* interfacial diffusion of Co at the Cu(111)/α-quartz SiO2(0001) coincidence interface with O termination, commensurate 4:1 interface supercell, rotated 0°, SiO2 strained 2.8%/2.8%: RPBE (remark: the same calculation in r2SCAN missed its lab check; an idealized interface; may depend on the cell's width) cobalt interstitial or interstitialcy migration barrier in the [-101] direction 0.33 eV